crystal	system	theory	remark	result
reconstructed β-Si3N4(0001) without any termination	one impact of a neutral 50 eV Ar atom, incident at 30° from the normal, on a line that passes 0.99 Å from N 1.7 Å below the top and 1.98 Å from Si 1.9 Å below the top, slab at 0 K, depths below the host's highest atom, negative above it	r²SCAN molecular dynamics	one trajectory, not a mean	kinetic energy (KE) of the substrate atoms at a simulation time of 257.7 fs 7.90 eV; kinetic energy (KE) of the substrate atoms at a simulation time of 422.7 fs 6.11 eV
bare silicon (100) with p(2×2) dimer buckling	one impact of a neutral 25 eV Ne atom, incident along the normal, on a line that passes 1.79 Å from Si at the top and 0.84 Å from Si 1.4 Å below the top, slab at 0 K, depths below the host's highest atom, negative above it	r²SCAN molecular dynamics	one trajectory, not a mean	kinetic energy (KE) of the substrate atoms at a simulation time of 25.1 fs 2.37 eV; kinetic energy (KE) of the substrate atoms at a simulation time of 28.5 fs 4.30 eV; kinetic energy (KE) of the substrate atoms at a simulation time of 50.1 fs 9.62 eV; kinetic energy (KE) of the substrate atoms at a simulation time of 87 fs 7.05 eV; kinetic energy (KE) of the substrate atoms at a simulation time of 128.5 fs 5.11 eV; kinetic energy (KE) of the substrate atoms at a simulation time of 167.9 fs 7.41 eV